Computed values

| crystal | space group | case | method | result |
|---|---|---|---|---|
| Th3Pd2Cu | P21/m | - | DFT (r2SCAN) | density ρ 11.27 g/cm3; ΔE vs. competing phases 13 meV/atom; crystal binding energy relative to isolated atoms 5.53 eV atom⁻¹; electronic DOS g(EF) 0.76 per eV per atom |
| Pd2Se | Pnma | (111) slab | the study of adsorption in HSE06 (starting from r²SCAN's structures) | HSE06 ΔE_ads(C) 2.878 eV |
| MgIn | Pm | non-spin-polarized | DFT (r2SCAN) | density ρ 5.07 g/cm3; crystal binding energy relative to isolated atoms 2.18 eV atom⁻¹; electronic DOS g(EF) 0.373 per eV per atom |
| Sc4NiAg3 | P4/mmm | - | DFT (r2SCAN) | enthalpy of formation -0.3 eV atom⁻¹ |